LAK on r²SCAN geometries predicts that an O atom (bonded to 3 Ga at 1.86 to 1.94 Å) (the higher in coupling of 2 such) in amorphous InGaO_x (In/Ga = 1/5) (quenched sample no. 7, free of defects) (remark: such values missed their lab check; a learned potential made the glass) has a C_Q (e²qQ/h) of ¹⁷O of 5.01 MHz. ωB97M-V/SMD//B3LYP-D4 predicts that the aqueous cleavage of the Sn-O bond of Sn(OH)3-OGa(OH)2(H2O) (a cluster model of an oxide of In, Ga, Zn or Sn, such as IGZO or ITO) by water (3 further explicit waters, in pure water, hydrolysis) (remark: this method missed its lab check; the change with temperature is unreliable; the metal has fewer neighbors than in many solids, so may react far more easily than its film; the metal may hold too few waters; ωB97M-V's barriers on metals are below measured ones; forms with a further bridge, which can be much lower, were left out) has an effective activation Gibbs energy at 80 °C (maximum rise above the lowest preceding minimum, reactants included) of 54.9 kJ/mol, a log₁₀(k_TST/s⁻¹) per bond (pure H₂O, 80 °C) of 4.7, an effective activation Gibbs energy at 160 °C (maximum rise above the lowest preceding minimum, reactants included) of 56.1 kJ/mol and a log₁₀(k_TST/s⁻¹) per bond (pure H₂O, 160 °C) of 6.2. RPBE//rev-vdW-DF2 predicts that HI adsorbed on Ir(111) precovered with 7.8 Cl per nm² (1.03 nm² cell) (remark: the same calculation in rev-vdW-DF2 missed its lab check on clean surfaces; the layer rearranges into a higher form than its reference, and a lower one may exist; an adsorbed state may be short-lived; the search may have missed a lower arrangement of the layer) has a coverage-induced change in adsorption energy from the clean surface (positive if weaker) of 0.69 eV. ωB97M-V//ωB97X-D3(BJ) predicts that the gas-phase protolysis PtF6 + CH3CH2OH → Pt(CH3CH2O)F5 + HF (remark: this method missed its lab check on activation energies; strong spin-orbit coupling is left out) has an enthalpy change from the isolated reactants to the transition state of step 2 of 2 on the S = 1 surface at 298 K of -64.4 kJ/mol. r²SCAN with half a core hole predicts that an O atom (neighbours Zn at 1.91 Å (which has 4 O), In at 2.06 Å (5 O), In at 2.14 Å (4 O); 3.15 Å from the defect) at an O vacancy (charge 0; the missing O was bonded to 1 In and 3 Zn; nearest metals In at 1.4 Å, Zn at 1.9 Å, Zn at 2.0 Å, Zn at 2.2 Å and Zn at 3.2 Å) in amorphous In-Ga-Zn oxide (In:Ga:Zn = 2:1:3) (1 eV broadening, energy scale calibrated to ZnO's measured peak) (remark: such values missed their lab check; a learned potential made the glass) has a X-ray absorption onset E_onset at the O K edge (0.25 Mb criterion) of 531.14 eV, a center of mass of the O K-edge XAS spectrum between 528 and 548 eV of 538.34 eV, an E_peak (O K-edge XAS, peak 1 of 5) of 532.9 eV, an E_peak (O K-edge XAS, 2nd of 5 peaks) of 534.2 eV, an energy position of peak 3 of 5 in the O K-edge absorption spectrum of 536.5 eV and a position of the 4th of 5 absorption peaks at the O K edge of 540.3 eV. harmonic transition-state theory on RPBE//rev-vdW-DF2 gives the reaction SiCl4* → SiCl3* + Cl* on Si-terminated tetragonal WSi2(112) precovered with 4.0 N(CH3)2 per nm² (1.24 nm² cell) (remark: the barrier may be too low, as DFT didn't follow the whole path; may be too fast, as any rise to the separated fragments isn't counted) a log10 of the reactive sticking coefficient at 300 °C, neglecting site blocking by the layer of -14.4. HSE06 on r²SCAN geometries predicts that a Ga atom (bonded to 4 O; 3.92 Å from the defect) at interstitial H (charge -1; as a hydroxyl; nearest metals Zn at 2.6 Å, Zn at 2.7 Å, In at 3.0 Å, Ga at 3.5 Å and In at 3.8 Å) in amorphous InGaZnO4 of low density (4.75 g/cm³) (remark: such values missed their lab check; a learned potential made the glass; the structure isn't a minimum in HSE06; metals trap two of the electrons, and in HSE06 such forms are almost never as stable as charge +1; includes a lasting rearrangement of the glass; the sign means little, as η is near 1) has a ⁷¹Ga quadrupolar coupling constant C_Q of -12.2 MHz. optB88-vdW on rev-vdW-DF2 geometries predicts that an ordered monolayer of C6H6O (R-OH → RO* + ½ H2, R = phenyl) on clean (110) facet of NiAl (remark: not checked against measurements; a small difference, which magnifies errors) has a differential reaction energy per molecule from 3.46 to 4.33 molecules/nm² (negative = favorable) of -1.8 eV. r²SCAN predicts that a Zn atom (bonded to 4 O; to 3 O without the defect; 2.50 Å from the defect) at interstitial H (charge +1; as a hydroxyl; nearest metals Ga at 2.4 Å, Zn at 2.5 Å, Zn at 2.5 Å, Ga at 2.6 Å and Ga at 2.8 Å) in amorphous GaZnO_x (Ga/Zn = 5/1) (remark: not checked against measurements; a learned potential made the glass; without the cell's charged background, about 0.2 eV higher per unit of positive charge; with the core hole its sign may differ) has a ΔEB(Zn 1s, initial state) with respect to the pristine-film Zn average of 0.45 eV and an initial-state Zn 1s core-level shift (CLS) from the same atom's binding energy in the pristine structure of 0.24 eV. DD-PBE0 on HSE06 geometries gives the beryllium–zinc complex (Be_Al–Zn_Al) in 2H-aluminum nitride (charge +1, spin 3/2, about Cs symmetry, nucleus: Al with 4 N at 1.87 to 1.90 Å, 1.89 Å from the atom with the most spin, mean of 2 alike) (remark: a lower, rearranged state exists; a state with opposed spins is lower; the ground state is unsure; the isotropic part lacks core polarization) a ²⁷Al Fermi contact coupling A_iso of -9.04 MHz and a ²⁷Al anisotropic hyperfine constant b (A∥ = a + 2b) of 0.37 MHz. PBEsol gives the band of the antisymmetric C-H stretch of CH3 bonded to N (the higher in wavenumber of 2 such; 9 modes per cell) at the reacting site after the step HfCp(NMe2)3 → Hf(C5H5)(NMe2)2* + NMe2* on clean p(2×2)-reconstructed Si(100) surface with asymmetric dimers (1.2 nm² surface cell) (remark: not checked against measurements; the product may have lower forms) an out-of-plane IR intensity per cell of 27 km/mol. r²SCAN predicts that Al substituting for Ni at the coincidence interface of Pnma NiSi(010) with Ta-terminated WC-type TaN(0001) (area per solute 1.42 nm², supercell with 5:19 surface cells, rotation angle 7.4°, in-plane strains in TaN of 3.5% and -3%) (remark: this method missed its lab check; an idealized interface, with no sites tried inside the TaN; the host has moments that may be an artifact; the conductor would break within itself first) has a Rice-Wang embrittlement energy per solute atom, signed negative for embrittlers and positive for cohesion enhancers, solute ending up on the NiSi fracture surface of -0.58 eV and a change in Griffith work of interfacial separation due to the solute, per unit area, solute on the NiSi free surface after cleavage of -0.07 J/m^2.